Computed values

Crystal	Symmetry	System	Functional	Remark	Result
orthorhombic NiPt2Ag5	Cmmm, no. 65	-	r2SCAN	-	B_0 140 GPa
monoclinic Zr6C5O	C2/m, no. 12	B_{C} defect (site 1 of 3), 1 in 20	HSEsol	-	N(E) within ~0.4 eV of E_F 0.171 states/eV per atom
tetragonal silver indium selenide(110) slab	-	4.3 Å film	LDA	doubtful: it includes the strain energy of another functional's geometry	γ_surf 0.39 J/m2
LiLa2FeO6	R-3	Br substituting for Li, 1 in 4	CAM-B3LYP	not the ground state; doubtful	calculated maximum gap around the Fermi energy 4.628 eV
tetragonal Ca5Pd4Ag(110) slab	P4/mmm, no. 123	9.9 Å film	r2SCAN+SOC	-	electron work function 2.96 eV
monoclinic CdSn5S6	C2/m, no. 12	-	PBEsol	-	formation energy from the elements -0.46 eV atom⁻¹
orthorhombic Pt2Cu(010) slab	Cmcm, no. 63	11.5 Å film	r2SCAN	-	N(E) within ~0.2 eV of E_F 1.339 states/eV per atom
monoclinic Na2Li2NpO5	Cm, no. 8	-	PBEsol+SOC	-	maximum local spin moment 0.959 μB; maximum absolute m_orb over all atomic sites 0.619 μB; ΔE_mix vs. I4/m Na4NpO5 and I4/m Li4NpO5 27.39 meV/atom
trigonal VHfTaC3	P3m1, no. 156	neutral Ta_{V} defect (site 2 of 2), 48-atom cell, from the pure elements	MACE-MPA-0 (machine-learned potential)	-	defect formation energy -0.90 eV
Mn2FeCo	R3m	(11-20) surface, 6.1 Å film	PBEsol	doubtful: the cells may be in different spin or electronic states, so their differences needn't come from the stated change	N(E) within ~0.2 eV of E_F 1.265 states/eV per atom; spin polarisation in the vicinity of the Fermi level -4.46 %
trigonal TaNb4VC3	P3m1, no. 156	N_{C} defect (next to 3 Nb and 3 V), 1 in 12	BEEF-vdW	-	N(E) within ~0.4 eV of E_F 0.484 states/eV per atom
SrSnO3	Cmcm	Bi substituting for Sn, 1 in 6	DD-r2SCANH	-	calculated E_LUMO − E_HOMO 1.435 eV; cell spin magnetic moment 1 μB; maximum local spin moment 0.160 μB
monoclinic V2CdBr6	C2/m, no. 12	-	HSE12	not the ground state	calculated E_gap 3.79 eV
hexagonal UB2 (uranium diboride)	P6/mmm, no. 191	Nb_{U} defect, 1 in 12	r2SCAN+SOC	-	N(E) within ~0.4 eV of E_F 0.938 states/eV per atom
trigonal YNi3AuB	P-31m, no. 162	Ga_{B} defect, 1 in 6	optB88-vdW	-	N(E) within ~0.4 eV of E_F 0.481 states/eV per atom
triclinic Rb2AgPS4(001) slab	P-1, no. 2	10.1 Å film	HSEsol	-	electron affinity 1.36 eV
trigonal TaMoS3Se	P-3m1, no. 164	neutral Se_{S} defect (site 3 of 3), 36-atom cell, from the pure elements	rVV10	-	defect formation energy 0.72 eV
trigonal BaScIrO6	P312, no. 149	-	SevenNet-l3i5 (machine-learned potential)	-	Voigt–Reuss–Hill shear modulus 26.08 GPa; VRH Young's modulus 69.30 GPa; c11 133.3 GPa; c12 77.86 GPa; c13 43.03 GPa; c33 68.27 GPa
orthorhombic Ta4W3Ru	Pmmm, no. 47	neutral V_{W} defect (site 2 of 2), 32-atom cell, from the pure elements	r2SCAN	-	defect formation energy 3.02 eV
cubic ZrRh2Cu	Fm-3m, no. 225	-	BLYP	-	N(E) within ~0.4 eV of E_F 0.681 states/eV per atom
monoclinic BaGaP2O8	C2/m, no. 12	neutral Ga_{i} defect, 36-atom cell, from the pure elements	MACE-MPA-0 (machine-learned potential)	-	defect formation energy -4.51 eV
Pd13Ni2	P-1	neutral Pd-on-Ni antisite, 30-atom cell	r2SCAN+rVV10	-	N(E) within ~0.4 eV of E_F 1.181 states/eV per atom; spin polarisation in the vicinity of the Fermi level -37.10 %; cell spin magnetic moment 13.08 μB; maximum local spin moment 1.263 μB
cubic V3Mo5	Im-3m, no. 229	-	r2SCAN+SOC	-	N(E) within ~0.4 eV of E_F 0.634 states/eV per atom
TaIr5Al4	P4/mmm	Ti substituting for Ta, 1 in 4	PBEsol	doubtful	substitution energy E_sub -0.25 eV
monoclinic MgCdZn6O8	Pm, no. 6	neutral V_{Zn} defect (site 1 of 6), 32-atom cell	r2SCAN	-	cell spin magnetic moment 1.999 μB; maximum local spin moment 0.412 μB
monoclinic Sc3ZrO6	P2_1/m, no. 11	neutral V_{O} defect (site 2 of 6), 40-atom cell	r2SCAN	-	N(E) within ~0.4 eV of E_F 0.105 states/eV per atom
monoclinic MnPd5	C2/m, no. 12	-	PBEsol	not the ground state	volume per atom 14.4 A^3/atom
tetragonal UCuSb2	P4/nmm, no. 129	-	v2-sregTM	-	N(E) within ~0.2 eV of E_F 1.004 states/eV per atom; spin polarisation in the vicinity of the Fermi level 74.38 %; maximum local spin moment 2.314 μB
tetragonal CdSiP2 (cadmium silicon phosphide)	I-42d, no. 122	Te_{P} defect, 1 in 16	PBEsol	-	substitution energy E_sub 1.40 eV
MgZnPt3Si	R3m	-	HSE06	-	calculated E_gap 0.00 eV
tetragonal Co5NiSe8	I-4m2, no. 119	neutral Ni_{Se} defect (next to 4 Co), 28-atom cell, from the pure elements	r2SCAN	doubtful: the cells may be in different spin or electronic states, so their differences needn't come from the stated change	defect formation energy 2.39 eV
monoclinic Si2AsNO	P2_1, no. 4	-	HSE06	doubtful: the cell and its end members may not have kept one structure	ΔE_mix vs. Cmc21 Si2N2O and Cmc21 Si2As2O 172.2 meV/atom